First-principles data

Q: What does r2SCAN+rVV10 give for Pb2Ti3O8 in C2/m?
A: The lowest optical vibration at Γ is 76 cm⁻¹ and the highest vibration at Γ, with the longitudinal shift is 713 cm⁻¹.